First-principles data

With r2SCAN+U, we obtain for La3Ti4O12 (Amm2) a site-projected magnetic moment of Ti of 0.18 Bohr magnetons.
Calculations on Rb2CuCr4O14·2H2O (P-1, #2) with r2SCAN shifted to the HSE06 gap yield a n(589 nm) at 25° from the a axis of 1.83, a n (λ = 589 nm, E at 36° to b) of 1.90 and a 589 nm refractive index for polarization 33° off the c-axis of 1.98.
With r2SCAN, we obtain for Ti4VPd (C2/m, #12) a shear modulus of 62.7 GPa, a modulus of elasticity in tension of 162 GPa, a Poisson ratio of 0.30, a density of 5.98 g cm⁻³, a K of 132 GPa and a Ranganathan–Ostoja-Starzewski anisotropy index of 0.34.
With r2SCAN, we obtain for CaPd3Sb (Imma) a Bader partial charge averaged over Ca sites of 1.42 e, a Bader partial charge averaged over Pd sites of -0.49 e and a Bader partial charge averaged over Sb sites of 0.06 e.